DFT results

Task: estimate the PBE+SOC result for the (11-20) surface plane of rhombohedral PbSn2Si (space group R3m) (slab thickness = 6.7 Å) (remark: doubtful: it includes the strain energy of another functional's geometry).
Answer: specific surface energy 0.56 J/m2

Q: What does SevenNet-0+D3(BJ) (machine-learned potential) give for the (001) surface plane of baddeleyite-type TaNO (slab thickness = 10.3 Å)?
A: The specific surface energy is 1.96 J/m2.